antifluorite Mg2C by BLYP (remark: without LO-TO splitting) → ω_max(Γ) 373 1/cm